Compound & Space group & Theory & Remark & Energy of mixing ΔE$_{mix}$ (reference states: CsBr and CsCl, both in space group Pm-3m) [meV atom⁻¹] \\
\hline
Cs$_2$BrCl & No. 225 & WC & doubtful: it includes the strain energy of another functional's geometry & 7.760 \\